HfTiMo2N4 [C2/m] / PET-OMat-S (machine-learned potential) (remark: without LO-TO splitting) / highest Γ-point phonon frequency: 570 cm-1
Tl2LaNaI6 [R3, No. 146] / mBEEF / E_form: -1.37 eV atom⁻¹